Calculated properties

| Compound | Space group | Functional | Bulk modulus [GPa] |
|---|---|---|---|
| Ta3Te | #223 | r2SCAN meta-GGA | 191 |
| TlIn3Br4 | #65 | DFT (PBEsol) | 21 |
| LaInSe2 | #31 | HSE06 hybrid DFT | 52 |
| Mg2PbS3 | #164 | PET-OMAD-S (machine-learned potential) | 67 |
| WRhCu4 | #216 | PET-OMAD-S (machine-learned potential) | 225 |
| La2S2Se | #71 | DFT (PBEsol) | 51 |
| CsAlS2 | C2/c | MACE-MPA-0 (machine-learned potential) | 14 |
| Hf3Ru6In2Ga | #71 | MACE-MPA-0 (machine-learned potential) | 191 |